Computed values

Compound  System  Theory  Remark  O 1s XPS binding energy shift (initial-state approximation) referenced to the mean of all O sites in the defect-free film [eV]  Initial-state ΔBE(O 1s) vs. the same atom without the defect [eV]
am-InGaZnO4  O atom (of a hydroxyl; neighbours Zn at 2.10 Å (which has 5 O), In at 2.12 Å (6 O), In at 2.25 Å (6 O); H at 0.975 Å; 0.98 Å from the defect) at interstitial H (charge -1; as a hydroxyl; nearest metals Zn at 2.1 Å, Ga at 2.4 Å, In at 2.5 Å, Zn at 2.6 Å and Zn at 2.7 Å)  r2SCAN  not checked against measurements; a learned potential made the glass; metals trap two of the electrons, and in HSE06 such forms are almost never as stable as charge +1; includes a lasting rearrangement of the glass; without the cell's charged background, about 0.2 eV higher per unit of positive charge; with the core hole its sign may differ  0.92  1.35